Compound	Space group	Case	Method	Remark	Calculated energy gap [eV]	lab value
nine-layer rhombohedral barium ruthenium trioxide	-	+5.4% shear strain between [1-100] and [11-20]	DFT-PBEsol	-	0.00	-
ZnSnAsSb	Cc	-	DFT-HSE06	-	0.43	-
Zn$_{2}$Zr$_{3}$O$_{8}$	C2/m	-	DFT-r2SCAN	-	3.89	-
Ag$_{2}$TiS$_{3}$	Cmc2$_{1}$	-	evGW0@r2SCAN	-	1.57	-
Mg$_{3}$Ru$_{2}$Ag	P4/mmm	-	PBEsol+SOC	-	0.00	-
MgLa$_{2}$TiO$_{6}$	C2/m	-	B3PW91	-	5.26	-
Ti$_{4}$ZnPt	Cmmm	-	DFT-HSE06	-	0.00	-
AlSBr	C2/m	-	HSE06+D3	-	4.40	-
Na3Hg2In3Te8	P-4	-	DFT-HSE06	-	1.25	-
WMo$_{2}$STe$_{3}$Se$_{2}$	Cm	+3% biaxial strain in the (001) plane	DFT-HSE06	-	0.87	-
CdSe	P42/mnm	-	DFT-HSE06	-	1.69	CdSe (P63mc): band gap = 1.7 eV (300 K)
InGa$_{2}$TeSe$_{2}$	P3m1	+3.6% biaxial strain in the (0001) plane	r2SCAN+D3(BJ)	doubtful: the gap is so narrow that the bands may be crossed or inverted	0.05	-
Cd$_{3}$In$_{2}$GaP$_{3}$Se$_{3}$	Cm	-	r2SCAN+D3(BJ)	-	0.99	-
Mg$_{4}$S$_{2}$SeTe	Cm	-	HSE12s+SOC	-	1.70	-
KNbO3	Amm2	+2.4% biaxial strain in the (001) plane	DFT-HSE06	-	3.40	-
ZrAl$_{2}$Ga	I4/mmm	-	HSEsol	-	0.00	-